Computed values

formula & symmetry & method & result & experimental value \\
\hline
MnScO$_{3}$ & R3 & r2SCAN+U & maximum local magnetic moment 4.15 μB; saturation magnetization 0.21 T; E(lowest non-FM order) − E(FM) -17 meV per magnetic atom & MnScO3 (hexagonal, P63cm): ordered moment 4 μB (for Mn, 4.2 K, approximate) \\
K$_{2}$NiMnCl$_{6}$ & P2$_{1}$/c & r2SCAN+U & maximum local magnetic moment 4.45 μB; saturation magnetization 0.00 T; E(lowest non-FM order) − E(FM) -72 meV per magnetic atom & - \\
K$_{2}$CoO$_{2}$ & Pnma & r2SCAN+rVV10 & maximum local magnetic moment 2.16 μB; saturation magnetization 0.00 T; E(lowest non-FM order) − E(FM) -100.4 meV per magnetic atom & - \\
YTiSi & Pnma & GGA-PBE & maximum local magnetic moment 0.61 μB; saturation magnetization 0.21 T; modulus of the electron spin polarization P(E$_{F}$) 12 %; E(lowest non-FM order) − E(FM) 6 meV per magnetic atom & - \\
MnHfV$_{2}$O$_{8}$ & I$\bar{4}$m2 & r2SCAN+U & maximum local magnetic moment 4.26 μB; saturation magnetization 0.00 T; E(lowest non-FM order) − E(FM) -3 meV per magnetic atom & - \\
Ba$_{2}$MnO$_{3}$(OH) & P2$_{1}$ & r2SCAN+rVV10 & maximum local magnetic moment 3.28 μB; saturation magnetization 0.42 T; modulus of the electron spin polarization P(E$_{F}$) 100 %; E(lowest non-FM order) − E(FM) 0.0 meV per magnetic atom & - \\
Mn2ZnPo4 & Fd-3m & r²SCAN & maximum local magnetic moment 4.23 μB; saturation magnetization 0.44 T; modulus of the electron spin polarization P(E$_{F}$) 94 %; E(lowest non-FM order) − E(FM) 99 meV per magnetic atom & - \\
Ni$_{2}$ScMoO$_{6}$ & P1 & r2SCAN+U & maximum local magnetic moment 1.67 μB; saturation magnetization 0.11 T; E(lowest non-FM order) − E(FM) -27.2 meV per magnetic atom & - \\
Pa$_{2}$VS$_{5}$ & C2/c & r²SCAN & maximum local magnetic moment 2.19 μB; saturation magnetization 0.00 T & - \\
Rb$_{2}$BeCo$_{2}$S$_{4}$ & P4$_{2}$/nnm & r²SCAN & maximum local magnetic moment 2.22 μB; saturation magnetization 0.00 T; E(lowest non-FM order) − E(FM) -130 meV per magnetic atom & - \\
Mn$_{2}$MoF$_{7}$ & C2 & r²SCAN & maximum local magnetic moment 4.22 μB; saturation magnetization 0.00 T; E(lowest non-FM order) − E(FM) -26 meV per magnetic atom & - \\
Sr2ReTcO6 & R-3 & r²SCAN & maximum local magnetic moment 1.42 μB; saturation magnetization 0.00 T & - \\